Calculated properties

formula & symmetry & case & functional & remark & result & experimental value \\
\hline
(100) Ga$_{2}$AlAs$_{3}$ surface & Imm2, No. 44 & 8.1 Å film & PBEsol & - & surface energy 0.7 J/m² & - \\
HfTi$_{2}$C$_{3}$ & Immm, No. 71 & - & PBEsol & - & mean distance from Hf to its 6 nearest neighbours 2.235 Å & - \\
PdPtSTe & Pmm2 & - & PBEsol & - & lattice constant a 3.695 Å; lattice constant b 3.705 Å; lattice constant c 6.447 Å & - \\
SnPtS2Se2 & Pm & sheet, 2 layers & HSE06@PBE & doubtful & ionization energy 5.8 eV & - \\
(101) theta-Al$_{2}$Cu surface & - & 3.8 Å film & PBE & - & surface energy 1.1 J/m² & - \\
(11$\bar{2}$0) Cd$_{2}$Mn$_{3}$Te$_{5}$ surface & R3m, No. 160 & 9.0 Å film & PBEsol & not the ground state & ionization energy 4.6 eV & - \\
C49 TiSi2 & Cmcm & (001) surface, 3.6 Å film & PBEsol & - & work function 4.4 eV & TiSi2 (Fddd): work function 3.95 eV \\
ScInAlN$_{3}$ & P3m1, No. 156 & neutral Va$_{Al}$, 24-atom cell & PBEsol & doubtful: the moment doesn't fit the electron count, so bands are partly filled on this k-mesh & net spin moment of the cell 1.251 μB; largest spin moment on one atom 0.133 μB & - \\
SrCa3Zn2W2O12 & P1 & - & RPBE & doubtful: it includes the strain energy of another functional's geometry & formation energy -2.2 eV per atom & - \\
TiTaNbC$_{3}$ & P3m1, No. 156 & - & PBEsol & - & density of states within about 0.4 eV of the Fermi level 0.320 states/eV per atom & - \\
(100) In$_{2}$GaAs$_{3}$ surface & I$\bar{4}$m2, No. 119 & 6.3 Å film & PBEsol & - & surface energy 0.6 J/m² & - \\
Sn$_{2}$GeSi & R3m, No. 160 & Sb$_{Sn}$ (next to 1 Ge and 3 Si), 25% Sb & SCAN & - & density of states within about 0.4 eV of the Fermi level 0.261 states/eV per atom & - \\
SnGe2Si3P6 & - & sheet & PBEsol & - & electron affinity 4.2 eV & - \\
Ag$_{2}$As$_{2}$S$_{3}$Se$_{3}$ & Cm, No. 8 & - & PBE & - & formation energy 0.0 eV per atom & - \\
AlIn$_{3}$ & I4/mmm, No. 139 & - & PBE & - & density 6.162 g/cm³; mean distance to the nearest neighbour 3.248 Å; lattice constant a 4.756 Å; lattice constant c 8.849 Å; mean distance from In to its 12 nearest neighbours 3.286 Å; mean distance from Al to its 12 nearest neighbours 3.286 Å & - \\
Ga2AlP3 & P3m1 & (11-20) surface, 7.8 Å film & PBEsol & - & ionization energy 5.5 eV & - \\